YCoNi (Imma) / r2SCAN+SOC / MAE density: 0.26 MJ/m³ / E_MAE: 0.073 meV per magnetic atom
Ca2RhAu (P4/mmm) / DFT (r2SCAN) / zz component of the Au electric-field-gradient tensor in its principal axis system: -5.25 ×10²¹ V/m² / η of the EFG at Au: 0.00 / Au quadrupolar coupling magnitude: 69.4 MHz / maximum gold nuclear quadrupole resonance (NQR) frequency: 34.7 MHz
TiNiAu2 (Pmmn) / DFT (r2SCAN) / zz component of the Au electric-field-gradient tensor in its principal axis system: -4.86 ×10²¹ V/m² / η of the EFG at Au: 0.67 / Au quadrupolar coupling magnitude: 64.3 MHz / maximum gold nuclear quadrupole resonance (NQR) frequency: 34.4 MHz
Cs3TbBi2Te6 (C2/m) / hybrid DFT (HSE06) (remark: 4f levels left out) / bandgap calculated with spin–orbit coupling (SOC): 1.52 eV / calculated minimum vertical band gap in the presence of SOC: 1.65 eV